## Sn<sub>4</sub>CuIr [P4/mmm, tetragonal]
GGA-PBEsol results
V/N: 21.4 Å³ per atom

## Al<sub>2</sub>GaSb<sub>3</sub> [C222<sub>1</sub>, orthorhombic]
PET-OMat-S (machine-learned potential) results
V/N: 30.2 Å³ per atom

## ScMg<sub>4</sub>Sr [F-43m, cubic]
HSE results
lowest optical phonon frequency at Γ (imaginary shown as negative): 118.4 1/cm

## TiSnSiGeO<sub>7</sub> [P1, triclinic], using the SnHfSiGeO<sub>7</sub> cell parameters
HSE results
calculated band gap E<sub>g</sub>: 2.80 eV

## ordered In<sub>0.25</sub>Ga<sub>0.25</sub>Al<sub>0.5</sub>P [P-42m, tetragonal]
LDA results
V/N: 21.1 Å³ per atom

## Y<sub>2</sub>La<sub>3</sub>Mg [P4/mmm, tetragonal]
r²SCAN results
remark: doubtful: it relaxed to a cell whose proportions differ from the given one's by over 8%
formation energy per atom: -0.01 eV/atom

## Sn<sub>2</sub>Sb<sub>2</sub>Te<sub>5</sub> [P-3m1, trigonal]
mBEEF results
effective mass of electrons: 0.09 mₑ

## NaSe<sub>2</sub>F<sub>2</sub> [C2/m, monoclinic]
HSE results
calculated band gap E<sub>g</sub>: 0.00 eV

## AlZnAsSe [R3m, rhombohedral]
r²SCAN-L results
calculated minimum vertical band gap: 1.792 eV

## Bi<sub>2</sub>Mg<sub>3</sub>CaN<sub>6</sub> [P1, triclinic]
GGA-PBEsol results
V/N: 15.3 Å³ per atom

## ZnSiP<sub>2</sub> [Pna2<sub>1</sub>, orthorhombic]
HSE results
V/N: 19.1 Å³ per atom

## Sn<sub>2</sub>Mo<sub>6</sub>O [P-3m1, trigonal]
HSE results
calculated band gap E<sub>g</sub>: 0.00 eV